monoclinic ordered GeSe0.25Te0.75 (Pm, no. 6)
functional: rev-vdW-DF2
remark: doubtful: the cells may differ in a second way, such as a distortion that only some of them made, so their differences needn't come from the stated change
mean electron mass: 0.23 m_e

2H-YCuO2 (P6_3/mmc, no. 194), biaxially strained by -1.2% in the (10-10) plane
functional: r²SCAN
remark: doubtful
hole mass (harmonic mean over directions): 4.028 m_e

hexagonal CaCdOS (P6_3mc, no. 186)
functional: PET-MAD-S 1.6+D3(BJ) (machine-learned potential)
volume: 19.2 Å³/atom

rhombohedral Pb4CdS2Se3 (R3m, no. 160)
functional: PBEsol
remark: doubtful
mean electron mass: 0.13 m_e

orthorhombic Ti5Nb (Amm2, no. 38)
functional: PBEsol
energy of formation: 0.05 eV/atom

Ba2HfNbO6 (Fm-3m)
functional: HSE12
density of states within about 0.2 eV of the Fermi level: 0.170 states/eV per atom

tetragonal LaFe2Zn2C (P4/mmm, no. 123)
functional: HSE12
remark: doubtful
volume: 15.9 Å³/atom

orthorhombic IrN2 (Pnnm, no. 58)
functional: HSE06
computed band gap: 0.00 eV